ωB97X-D3(BJ) gives the gas-phase insertion pathway from Ti(CH$_3$)Cl$_3$ + SiCl$_2$ to Ti(SiCl$_3$)(CH$_3$)Cl$_2$ a Hirshfeld charge of the titanium atom in the product of 0.40 e and a Hirshfeld charge of the silicon atom in the product of 0.21 e.